Calculated properties

We ran transition-state theory on r²SCAN+rVV10 on (cyclopentadienyl)trimethoxohafnium adsorbed on a full inhibitor layer of aniline (bound by aniline + OH* → C6H6N* + H2O; 4.2 per nm²) on amorphous HfO2 with 6.7×10¹⁴ OH/cm² (simulation cell cross-section 1.19 nm²) (remark: not checked against measurements; one patch of a glass that a learned potential made; with estimated vibrations) and found that its activation energy for molecular desorption from the Arrhenius equation at 250 °C is 0.62 eV, its log10 of the attempt frequency for molecular desorption in s⁻¹ at 250 °C is 18.3, its common logarithm of k_des in s⁻¹ for the molecularly adsorbed species leaving intact at 150 °C is 11.0 and its common logarithm of k_des in s⁻¹ for the molecularly adsorbed species leaving intact at 250 °C is 12.4.